DFT results

[HSE] 4H-Ag (No. 194), +2% uniaxial strain along [11-20]: average DOS within approximately ±0.2 eV of the Fermi level = 0.239 states/eV per atom, Fermi velocity averaged over the Fermi surface = 15.73 10⁵ m/s
[GGA-PBEsol] Ta5CoRu5Pt (Imm2), +2.25% shear strain between [010] and [001]: average DOS within approximately ±0.4 eV of the Fermi level = 0.775 states/eV per atom, elastic strain energy = 2.350 meV/atom, τ = 2.340 GPa
[optPBE-vdW] NiRu3W2 (No. 8), +1.2% biaxial strain in the (100) plane: average DOS within approximately ±0.2 eV of the Fermi level = 1.131 states/eV per atom, elastic strain energy = 4.983 meV/atom, ⟨σ_∥⟩ (tension positive) = 4.735 GPa
[MACE-MPA-0 (machine-learned potential)] AlSc2YC (No. 123): softest optical mode frequency at q = 0 (negative if unstable) = 129.3 cm^-1
[revPBE0] C6H5ClN2O2 (No. 7), at 1 GPa: theoretical bandgap energy = 2.86 eV
[PET-OMat-S (machine-learned potential)] Ag2Mn3Rh (No. 38) (remark: not the ground state): atomic volume = 15.8 Å³/atom
[SOGGA11] CuAuO (No. 63) (remark: doubtful: the gap is so narrow that the bands may be crossed or inverted): theoretical minimum direct band gap = 1.040 eV
[TM] Cd3Pb2S4Se (No. 160): theoretical bandgap energy = 0.81 eV